r2SCAN+U+rVV10 predicts that Fe2PoBr8 [C2/m] has an energy above hull of 100 meV/atom, a density of 4.55 g/cm³ and a formation energy with spin-orbit coupling of -0.553 eV/atom.